Simulation summary

Within vdW-DF2, AlH3(NMe3) adsorbed on Ru(0001), with a quarter layer of O in hcp hollows (2×2) (adsorbed without dissociation, 0.99/nm²) (remark: not checked against measurements; at best metastable, as a reacted form is lower in r2SCAN+rVV10) is found to have an adsorption energy E_ads (negative = exothermic) of -1.49 eV.
The Ge–vacancy pair (GeC–VC) in cubic diamond (carbon) (total spin moment of 2 μB in the 0 charge state and 1 μB in the -1 charge state) was studied in DD-r²SCAN (remark: such values missed their lab check), where its Franck–Condon shift d_FC in charge state 0, from the geometry of charge state -1 equals 0.06 eV, its S (q = 0, from the q = -1 geometry) equals 0.61, its effective vibrational energy ħΩ of the charge 0 state along the 0/-1 configuration coordinate equals 103 meV, its Franck–Condon shift d_FC in charge state -1, from the geometry of charge state 0 equals 0.06 eV, its S (q = -1, from the q = 0 geometry) equals 0.61 and its effective vibrational energy ħΩ of the charge -1 state along the 0/-1 configuration coordinate equals 104 meV.